Computed values

According to HSE06 hybrid DFT, Pd substituting for Hf in rock-salt HfC [Fm-3m] (12.5% Pd) has a density of states within about 0.4 eV of the Fermi level of 0.080 states/eV per atom.

At the DFT (PBEsol) level, a (010)-oriented surface of SrH2PbO2Br2 [Cm] (thickness t = 6.0 Å) shows a calculated smallest direct gap of 3.168 eV.

At the DFT-LDA level, a (101)-oriented surface of ScBaSi [P4/nmm] (thickness t = 8.0 Å) (remark: doubtful: it includes the strain energy of another functional's geometry) shows a surface energy of 1.00 J/m2.

At the r2SCAN meta-GGA level, Al substituting for V in Sr3V2O8 [R-3m] (12.5% Al) shows a lattice constant a of 5.615 Å, a lattice constant c of 20.13 Å and a change in volume per atom of 0.263 %.

At the DFT-LDA level, CuCaAs [P-6m2] shows a density of states within about 0.2 eV of the Fermi level of 0.279 states/eV per atom and a mean Fermi velocity of 4.124 10⁵ m/s.

At the DFT (PBEsol) level, Sb substituting for Pd in B2 PdCu [Pm-3m] (1 in 16) shows a substitution energy of -0.64 eV.

According to PBEsol+U, Ni substituting for P (site 2 of 2) in CdP2 [Pna21] (1 in 16) (remark: doubtful) has a net spin moment of the cell of 1 μB.

At the OFR2 level, InZn2Ca2 [P4/mbm] shows a density of states within about 0.4 eV of the Fermi level of 0.572 states/eV per atom.